| formula | space group | case | theory | remark | result |
|---|---|---|---|---|---|
| bixbyite indium sesquioxide | Ia-3 | mercury substituting for indium, indium site having 6 oxygen neighbours, mean distance 2.19 Å, excess of spin-up over spin-down worth 1 μB at charge 0 and 0 μB at charge -1 | r²SCAN | the host also self-traps holes; from an extrapolated curve; such barriers missed their lab check, and real ones can be far lower | classical capture barrier from the configuration-coordinate curves (hole capture at charge -1) 0.10 eV |
| wurtzite gallium(III) nitride | P63mc | complex formed by calcium substituting for gallium and phosphorus substituting for nitrogen, μ_tot(q = +3) = 0 μB, μ_tot(q = +2) = 1 μB, q = +3 in a metastable atomic configuration | r²SCAN | it has rearranged away from the named sites; one charge is never the lowest (negative U); the same atoms are lower as another defect; one charge would lose its carrier to a band; from an extrapolated curve; such barriers missed their lab check, and real ones can be far lower | classical capture barrier from the configuration-coordinate curves (electron capture at charge +3) 2.18 eV |
| α-aluminium oxide | - | zirconium substituting for aluminum, overall spin moment 0 μB when the defect charge is +1, 1 μB when it is 0 | HSE06 | the carrier changes its orbital on the way; from an extrapolated curve; such barriers missed their lab check, and real ones can be far lower | classical capture barrier from the configuration-coordinate curves (electron capture at charge +1) 0.13 eV |
| monoclinic ZrO2 | P21/c | Ni on Zr's site, net spin 1 μB at charge +1 and 2 μB at charge 0 | r²SCAN | the same atoms are lower as another defect; the spin is unsure; a lower electronic state was found; from an extrapolated curve; such barriers missed their lab check, and real ones can be far lower | classical capture barrier from the configuration-coordinate curves (electron capture at charge +1) 2.13 eV |
| HZO | Pc | complex formed by gallium substituting for hafnium and the oxygen vacancy, at an O site coordinated by 2 Hf and 1 Zr (mean distance 2.11 Å), magnetic moment 0 μB in charge state +1 and 1 μB in charge state 0, metastable configuration in charge state +1 | HSE06 | one charge is never the lowest (negative U); from an extrapolated curve; such barriers missed their lab check, and real ones can be far lower | classical capture barrier from the configuration-coordinate curves (electron capture at charge +1) 0.04 eV |
| anatase (titania) | - | nitrogen substituting for oxygen, μ_tot(q = +6) = 1 μB, μ_tot(q = +5) = 0 μB, q = +5 in a metastable atomic configuration | HISS | it has rearranged away from the named sites; one charge is never the lowest (negative U); an unsure charge correction; such barriers missed their lab check, and real ones can be far lower | classical capture barrier from the configuration-coordinate curves (electron capture at charge +6) 0.00 eV; Marcus capture barrier (electron capture at charge +6) 0.01 eV |
| 3C-SiC | F-43m | Al on Si's site, net spin 1 μB at charge 0 and 0 μB at charge -1 | HSE06 | such barriers missed their lab check, and real ones can be far lower | classical capture barrier from the configuration-coordinate curves (electron capture at charge 0) 1.28 eV |
| monoclinic hafnium dioxide | P21/c | complex formed by nitrogen substituting for oxygen and tantalum substituting for hafnium, at the O site with 3 Hf neighbors (average distance 2.08 Å), spin moment 1 μB in the +3 charge state and 0 μB in the +2 charge state, with the +2 charge state in a metastable structure | DD-r2SCAN | one charge is never the lowest (negative U); the pair isn't bound at some charges; the host also self-traps holes; such barriers missed their lab check, and real ones can be far lower | classical capture barrier from the configuration-coordinate curves (hole capture at charge +2) 0.17 eV; Marcus capture barrier (hole capture at charge +2) 0.16 eV |